Computed values

Ir at the Σ19 symmetric tilt grain boundary of bcc Mo with boundary plane (116) and tilt axis [11̄0], Γ = 1/0.61 atoms/nm²
functional: PBEsol
remark: only its sign in r2SCAN was checked against measurements
Rice-Wang change in the work of separation per solute atom (negative if embrittling) (solute left where the cleavage finds it): 0.39 eV

C substituted for Si at the coincidence interface of tetragonal MoSi₂(110) and the TiN(001) surface, interfacial solute density of one atom per 1.06 nm², 6:12 surface cells in coincidence at 1.7°, TiN side strained by 2.7% and -3.8%
functional: PBEsol
remark: the same calculation in r2SCAN missed its lab check; an idealized interface, with no sites tried inside the TiN
Rice-Wang change in the work of separation per solute atom (negative if embrittling) (solute on the MoSi2 fracture surface): 0.64 eV

fluorine at the coincidence-lattice interface between Ir(111) and the N-terminated (0001̄) face of wurtzite-structure AlN, interfacial solute density of one atom per 0.77 nm², 4:3 surface cells in coincidence at 30°, AlN side strained by 1% and 1%
functional: r2SCAN
remark: this method missed its lab check; an idealized interface, with no sites tried inside the AlN; a lower, rearranged form isn't counted; a lower, rearranged form on a fracture surface isn't counted; the fracture surfaces are metastable; includes a transfer of charge that parted faces wouldn't have
Rice-Wang change in the work of separation per solute atom (negative if embrittling) (solute on the AlN fracture surface): -0.83 eV
change in the work of separation per area (solute on the AlN fracture surface): -0.17 J/m²

Pd at the Σ17 (410) symmetric tilt grain boundary ([001] tilt axis) in fcc Cu, Γ = 1/0.79 atoms/nm²
functional: PBEsol
remark: only its sign in r2SCAN was checked against measurements
Rice-Wang change in the work of separation per solute atom (negative if embrittling) (solute at its most stable site on either fracture surface): 0.39 eV